the reaction Rh(cyclo[CCH2CH2CHCHCH2CH2CH])* → Rh* + cyclo[CCH2CH2CHCHCH2CH2CH]* on Rh(100)
functional: rev-vdW-DF2
remark: this method missed its lab check
activation energy from the adsorbed reactant: 1.16 eV

reaction MoH2Cp2* → MoH2(Cp)* + (Cp)* on Si-terminated tetragonal MoSi2(112) precovered with 3.6 N(CH3)2 per nm², 1.65 nm² cell
functional: r²SCAN+rVV10//rev-vdW-DF2
remark: the same calculation in rev-vdW-DF2 missed its lab check on clean surfaces' barriers; a lower path may have been missed; DFT didn't follow the whole path
activation energy from the adsorbed reactant: 1.75 eV
ETS − E(gas-phase reactant): 1.04 eV

I elimination from adsorbed SiI₂OCH₃ to adsorbed SiIOCH₃ on Si-terminated ZrSi₂(021) (lattice axes c < a < b)
functional: optB88-vdW//rev-vdW-DF2
remark: the same calculation in rev-vdW-DF2 missed its lab check
activation energy from the adsorbed reactant: 0.26 eV

detachment of acac from BH in BHOC(CH₃)(CHC(CH₃)(O))* on Ir(100), with both fragments remaining adsorbed, acac: acetylacetonate
functional: rev-vdW-DF2
remark: this method missed its lab check
activation energy from the adsorbed reactant: 0.69 eV

the reaction Ti(N(CH3)2)3(Cp)* → Ti(cyclo[CCHCHCHCH])(N(CH3)2)3* + H* on Si-terminated C54-TiSi2(111) precovered with 7.7 CH3 per nm², 1.82 nm² cell
functional: optB88-vdW//rev-vdW-DF2
remark: the same calculation in rev-vdW-DF2 missed its lab check on clean surfaces' barriers; the surface itself rearranges; an adsorbed state may be short-lived; the barrier may be too high, as the path starts above the reactants' lowest state; the layer rearranges into a higher form than its reference, and a lower one may exist
activation energy from the adsorbed reactant: 3.08 eV

reaction Zr(CH3O)(MeCp)2(CH3)* → Zr(CH3O)(MeCp)(CH3)* + (MeCp)* on Al-terminated D023-ZrAl3(110)
functional: rev-vdW-DF2
remark: this method missed its lab check; the saddle is mainly another motion than the bond's breaking
activation energy from the adsorbed reactant: 0.85 eV
ETS − E(gas-phase reactant): -0.45 eV

*CH₃N(CH₃)CH₂C(CH₃)O → *CH₃CCH₂N(CH₃)CH₃ + *O on NiAl(100) (Al-terminated)
functional: optB88-vdW//rev-vdW-DF2
remark: the same calculation in rev-vdW-DF2 missed its lab check
activation energy from the adsorbed reactant: 0.69 eV
ETS − E(gas-phase reactant): -2.82 eV

reaction Cu(hfac)(vtms)* → Cu(vtms)* + hfac* on Al-terminated θ-CuAl2(001) precovered with 1.6 CH3CH(CH2)CH3 per nm², 1.83 nm² cell, hfac: hexafluoroacetylacetonate, vtms: vinyltrimethylsilane, SiC5H12
functional: rev-vdW-DF2
remark: this method missed its lab check on clean surfaces' barriers; the layer has a lower arrangement that the search missed
activation energy from the adsorbed reactant: 0.24 eV
ETS − E(gas-phase reactant): -3.37 eV

elementary step CH₂NH(ad) → CH₂(ad) + NH(ad) on HfSi(210) terminated by Si atoms (axis order b < c < a)
functional: r²SCAN+rVV10//rev-vdW-DF2
remark: the same calculation in rev-vdW-DF2 missed its lab check
activation energy from the adsorbed reactant: 1.37 eV
ETS − E(gas-phase reactant): -0.65 eV

reaction Hf(N(CH3)2)2(NH2)(Cp)* → Hf(N(CH3)2)2Cp(NH)* + H* on Hf/N-terminated HfN(100)
functional: rev-vdW-DF2
remark: this method missed its lab check; the barrier may be too low, as DFT didn't follow the whole path
activation energy from the adsorbed reactant: 0.89 eV

conversion of adsorbed CH₃CH₂I to adsorbed CH₂CH₂I plus adsorbed hydrogen on Ru(0001) covered beforehand by 1.3 COD per nm², 1.59 nm² cell, cod: 1,5-cyclooctadiene
functional: rev-vdW-DF2
remark: this method missed its lab check on clean surfaces' barriers; the saddle is mainly another motion than the bond's breaking; a reactant or product has no intact minimum; further bonds break past the saddle
activation energy from the adsorbed reactant: 0.10 eV

the reaction Si2Cl6* → SiCl2SiCl3* + Cl* on Si-terminated Mo3Si(110) precovered with 5.2 I per nm², 1.35 nm² cell
functional: r²SCAN+rVV10//rev-vdW-DF2
remark: the same calculation in rev-vdW-DF2 missed its lab check on clean surfaces' barriers; a lower path may have been missed; only an estimate, as no saddle converged
activation energy from the adsorbed reactant: 1.18 eV
ETS − E(gas-phase reactant): 0.52 eV

the reaction Al(CH3CH(CH2)CH3)(acac)* → Al(CH3CH(CH2)CH3)* + acac* on Al/Cu-terminated η2-CuAl(001) (axes b < c < a), acac: acetylacetonate
functional: RPBE//rev-vdW-DF2
activation energy from the adsorbed reactant: 1.30 eV

CH₃OH* dissociation into CH₃* and OH* on Mo(110) with 2.7 preadsorbed CH₂CHCH₂ per nm², 1.12 nm² cell
functional: optB88-vdW//rev-vdW-DF2
remark: the same calculation in rev-vdW-DF2 missed its lab check on clean surfaces' barriers; only an estimate, as no saddle converged
activation energy from the adsorbed reactant: 0.82 eV
reverse barrier referenced to the products adsorbed separately: 2.53 eV
difference in gas-referenced transition-state energy between the covered and clean surfaces (covered − clean): -0.02 eV

the reaction Si2H6* → 2 SiH3* on Si-terminated PtSi(011) (axes b < a < c) precovered with 15.8 Si per nm², 1.58 nm² cell
functional: RPBE//rev-vdW-DF2
remark: the search may have missed a lower arrangement of the layer; the reactant is unbound in this method, so this means little
activation energy from the adsorbed reactant: 1.14 eV

surface reaction Ru(C₆H₆)* ⟶ Ru* + C₆H₆* over Al-terminated RuAl (100) bearing 9.3 Al per nm² of precoverage, 1.07 nm² cell
functional: r²SCAN+rVV10//rev-vdW-DF2
remark: the same calculation in rev-vdW-DF2 missed its lab check on clean surfaces' barriers; only an estimate, as no saddle converged
activation energy from the adsorbed reactant: 1.59 eV
reverse barrier referenced to the products adsorbed separately: 0.21 eV